First-principles data

Task: estimate the PBEsol result for a neutral Au-site vacancy (11-fold site) in Au7Cu2 (No. 189) (27 atoms/cell) (remark: doubtful).
Answer: average DOS within approximately ±0.4 eV of the Fermi level 0.332 states/eV per atom